Computed values

Compound & Symmetry & Method & Result \\
\hline
Cs$_2$Mn$_3$Cl$_8$ & C2/m & r²SCAN+U+rVV10 & NN Mn–Cl separation 2.51 Å; NN Cs–Cl separation 3.33 Å \\
C$_7$H$_{10}$BrNO$_4$S & P$\bar{1}$ & r²SCAN+rVV10 & NN H–O separation 1.00 Å; NN H–N separation 1.03 Å; NN C–H separation 1.08 Å; shortest C–C distance 1.38 Å; NN O–S separation 1.45 Å; NN C–Br separation 1.90 Å \\
Tl$_3$Cu$_2$MgF$_9$ & Pmm2 & r²SCAN+U & NN Cu–F separation 1.95 Å; NN Mg–F separation 2.01 Å; NN Tl–F separation 2.80 Å \\
Rh$_7$Sn$_3$B$_2$ & Cmmm & r²SCAN & NN Rh–B separation 2.03 Å; NN Rh–Sn separation 2.76 Å \\
La$_4$CS$_3$ & P2/c & r²SCAN & NN La–C separation 2.66 Å; NN La–S separation 2.90 Å \\
VIr3 & Pmmn & r²SCAN & shortest Ir–Ir distance 2.66 Å; NN V–Ir separation 2.66 Å \\
ZrPtCu & I4mm & r²SCAN & NN Zr–Cu separation 2.73 Å; NN Pt–Cu separation 2.78 Å \\
Na2CuMnF8 & C2/m & r²SCAN+U & NN Mn–F separation 1.80 Å; NN Cu–F separation 1.81 Å; NN Na–F separation 2.21 Å \\